Computed values

Compound & Symmetry & System & Method & Bader charge of Zr (one atom 2.7 Å from the defect's centre) [e] & Bader charge of Zr (mean over 3 atoms 3.0 Å from the defect's centre) [e] & Bader charge of Zr (one atom 3.2 Å from the defect's centre) [e] & Bader charge of O (one atom 3.3 Å from the defect's centre) [e] & Bader charge of Zr (one atom 3.3 Å from the defect's centre) [e] & Bader charge of O (one atom 3.4 Å from the defect's centre) [e] \\
\hline
monoclinic ZrO2 & P21/c & interstitial Zr, charge +4 & DFT (r2SCAN) & 2.56 & 2.62 & 2.65 & -1.35 & 2.67 & -1.35 \\